gas-phase dissociative ionization e⁻ + InMe3 → InMe2 + CH3⁺ + 2 e⁻ by r2SCAN-D4//ωB97X-D3(BJ) (remark: not checked against measurements) => thermochemical onset at 0 K 12.57 eV
gas-phase dissociative electron attachment e⁻ + GaMe2(nPr) → GaMe(nPr) + CH3⁻ by PBE0-D3(BJ)//ωB97X-D3(BJ) (remark: not checked against measurements) => thermochemical onset at 0 K 3.20 eV
gas-phase dissociative ionization e⁻ + ScH(NHMe)2 → Sc(NHMe)2 + H⁺ + 2 e⁻ by ωB97M-V//ωB97X-D3(BJ) (remark: not checked against measurements) => thermochemical onset at 0 K 16.70 eV
the gas-phase ion-pair formation e⁻ + Ni(N2) → Ni⁻ + N2⁺ + e⁻ by PBE0-D3(BJ)//ωB97X-D3(BJ) (remark: not checked against measurements) => thermochemical onset at 0 K 15.02 eV
gas-phase ion-pair formation e⁻ + RuMeF3 → RuMeF2⁺ + F⁻ + e⁻ by B2GP-PLYP-D3(BJ)//ωB97X-D3(BJ) (remark: not checked against measurements; a ground state's spin is unsure) => thermochemical onset at 0 K 9.48 eV
the gas-phase dissociative ionization e⁻ + NiF(dmap) → Ni(dmap)⁺ + F + 2 e⁻, dmap: 1-dimethylamino-2-propoxo by PBE0-D3(BJ)//ωB97X-D3(BJ) (remark: not checked against measurements) => thermochemical onset at 0 K 11.54 eV
gas-phase dissociative ionization e⁻ + InMe(acac) → In(acac) + CH3⁺ + 2 e⁻, acac: acetylacetonato by r2SCAN-D4//ωB97X-D3(BJ) (remark: not checked against measurements) => thermochemical onset at 0 K 10.85 eV
dissociative ionization of gas-phase SiHF₂I by electron impact to give SiHF₂⁺ + I + 2e⁻ by r2SCAN-D4//ωB97X-D3(BJ) (remark: not checked against measurements) => thermochemical onset at 0 K 11.82 eV
the gas-phase dissociative ionization e⁻ + SnCl4(NMe3) → SnCl3(NMe3)⁺ + Cl + 2 e⁻ by r2SCAN-D4//ωB97X-D3(BJ) (remark: not checked against measurements) => thermochemical onset at 0 K 9.92 eV
gas-phase ion-pair formation e⁻ + Cu(nacnac)(PH3) → Cu(PH3)⁻ (as loosely held pieces) + nacnac⁺ (rearranged) + e⁻, nacnac: N,N'-dimethyl-2,4-pentanediiminato by B2GP-PLYP-D3(BJ)//ωB97X-D3(BJ) (remark: not checked against measurements) => thermochemical onset at 0 K 8.09 eV
gas-phase ion-pair formation e⁻ + GeH3Ph → GeH2Ph⁺ + H⁻ + e⁻ by ωB97M-V//ωB97X-D3(BJ) (remark: not checked against measurements) => thermochemical onset at 0 K 9.50 eV
gas-phase dissociative ionization e⁻ + MgH(NHMe) → MgH + NHMe⁺ (rearranged) + 2 e⁻ by CCSD(T)//ωB97X-D3(BJ) (remark: not checked against measurements) => thermochemical onset at 0 K 9.24 eV
gas-phase dissociative electron attachment e⁻ + Sn(iPr) → Sn + iPr⁻ by r2SCAN-D4//ωB97X-D3(BJ) (remark: not checked against measurements; an atom's spin-orbit lowering may be too small) => thermochemical onset at 0 K 2.10 eV
dissociative attachment process e + NbBr₄ → Br⁻ + NbBr₃ in the gas phase by r2SCAN-D4//ωB97X-D3(BJ) (remark: not checked against measurements) => thermochemical onset at 0 K 0.32 eV
GeH(thf)⁻/GeH₂(thf) DEA channel (gas phase, H atom loss, product anion as loosely associated fragments), thf: tetrahydrofuran by CCSD(T)//ωB97X-D3(BJ) (remark: not checked against measurements) => thermochemical onset at 0 K 2.24 eV
reaction Ni(O₂CH)(g) + e⁻ → Ni(g) + O₂CH⁺(g, rearranged) + 2e⁻ by ωB97M-V//ωB97X-D3(BJ) (remark: not checked against measurements) => thermochemical onset at 0 K 11.66 eV
gas-phase dissociative electron attachment e⁻ + AsCl2(NHMe) → AsCl2 + NHMe⁻ by PBE0-D3(BJ)//ωB97X-D3(BJ) (remark: not checked against measurements) => thermochemical onset at 0 K 2.41 eV
dissociative ionization of gas-phase OF₂ by electron impact to give OF⁺ + F + 2e⁻ by PBE0-D3(BJ)//ωB97X-D3(BJ) (remark: not checked against measurements) => thermochemical onset at 0 K 14.16 eV
dissociative ionization of gas-phase SnHI₃ by electron impact to give SnI₃⁺ + H + 2e⁻ by ωB97M-V//ωB97X-D3(BJ) (remark: not checked against measurements) => thermochemical onset at 0 K 10.43 eV
Co(SiCl₃)(CO)₂⁻ + CO⁺ ion-pair channel of gas-phase Co(SiCl₃)(CO)₃ under electron impact by B2GP-PLYP-D3(BJ)//ωB97X-D3(BJ) (remark: not checked against measurements; the double hybrid and the other functionals disagree; spin-contaminated) => thermochemical onset at 0 K 14.59 eV
formation of a rearranged MoH₂F₃⁺ ion via e⁻ + MoH₂F₄ → MoH₂F₃⁺ + F + 2e⁻ in the gas phase by ωB97M-V//ωB97X-D3(BJ) (remark: not checked against measurements) => thermochemical onset at 0 K 12.34 eV
gas-phase dissociative ionization e⁻ + AsH(iPr) → AsH⁺ + iPr + 2 e⁻ by CCSD(T)//ωB97X-D3(BJ) (remark: not checked against measurements) => thermochemical onset at 0 K 11.81 eV
capture of a free electron by vapor-phase SiH(NiPr₂) with dissociation to SiH⁻ + NiPr₂ by r2SCAN-D4//ωB97X-D3(BJ) (remark: not checked against measurements) => thermochemical onset at 0 K 2.33 eV
gas-phase dissociative ionization e⁻ + HfCp2Me → HfCp2 + CH3⁺ + 2 e⁻ by PBE0-D3(BJ)//ωB97X-D3(BJ) (remark: not checked against measurements; a ground state's spin is unsure) => thermochemical onset at 0 K 13.09 eV
gas-phase dissociative electron attachment e⁻ + Ru(MeCp)2 → Ru(MeCp) + MeCp⁻ by PBE0-D3(BJ)//ωB97X-D3(BJ) (remark: not checked against measurements) => thermochemical onset at 0 K 4.28 eV
the gas-phase dissociative ionization e⁻ + P(CF3)2 → P(CF3) + CF3⁺ + 2 e⁻ by PBE0-D3(BJ)//ωB97X-D3(BJ) (remark: not checked against measurements) => thermochemical onset at 0 K 11.75 eV
gas-phase dissociative electron attachment e⁻ + BEt2Cl → BEtCl⁻ + C2H5 by r2SCAN-D4//ωB97X-D3(BJ) (remark: not checked against measurements) => thermochemical onset at 0 K 3.50 eV
gas-phase reaction e + FeF₂(CO) → FeF(CO) + F⁺ + 2e by PBE0-D3(BJ)//ωB97X-D3(BJ) (remark: not checked against measurements) => thermochemical onset at 0 K 22.11 eV
gas-phase reaction e + AsFBr → AsBr + F⁺ + 2e by r2SCAN-D4//ωB97X-D3(BJ) (remark: not checked against measurements) => thermochemical onset at 0 K 21.87 eV
gas-phase ion-pair formation e⁻ + CMe2 → CMe⁺ + CH3⁻ + e⁻ by PBE0-D3(BJ)//ωB97X-D3(BJ) (remark: not checked against measurements; a ground state's spin is unsure) => thermochemical onset at 0 K 12.15 eV
the gas-phase dissociative electron attachment e⁻ + NiClBr → NiCl⁻ + Br by r2SCAN-D4//ωB97X-D3(BJ) (remark: not checked against measurements; a ground state's spin is unsure) => thermochemical onset at 0 K 2.12 eV
gas-phase reaction e + MoCl₅(NH₂) → MoCl₄(NH₂) + Cl⁺ + 2e by PBE0-D3(BJ)//ωB97X-D3(BJ) (remark: not checked against measurements) => thermochemical onset at 0 K 14.10 eV